Calculated properties

trirutile zinc tantalate, V(O)^{0}, Wyckoff position 4f at (0.31, 0.31, 0), in the O-rich limit by r2SCAN -> defect formation energy 5.68 eV